DFT results

r2SCAN+rVV10 gives the ligand transfer F* + GaCl3 → Cl* + GaFCl2, which hands Cl to a top Al atom (originally bonded to 2 O and 2 F) on a-Al2O3 with 7.2 F/nm² (simulation cell with a 1.11 nm² cross-section parallel to the surface) (remark: one patch of a glass that a learned potential made; the surface is metastable, as it has a lower form) a Cl-Al separation at the saddle point (bond formed in the reaction) of 2.15 Å, a Ga-F separation at the saddle point (bond formed in the reaction) of 1.80 Å, a Ga-Cl separation at the saddle point (bond broken in the reaction) of 3.38 Å, a F-Al separation at the saddle point (bond broken in the reaction) of 1.91 Å and a lower bound on the magnitude of the transition-state imaginary frequency of 51 cm^-1.